Calculated properties

[Pb(C6H6O7)(H2O)5] (solvent: water), distorted pentagonal pyramidal, singlet, ligand bound by 1 carboxyl O, protonated at alcohol O and carboxyl O; ligand, in any protonation state: citrate by ωB97M-V/SMD//B3LYP-D4 with no outer waters → IAO partial charge of Pb 1.29 e, net IAO charge of the citrate ligand -1.53 e, IAO charge per coordinated H2O (avg.) 0.05 e, IAO charge on the most positive H 0.419 e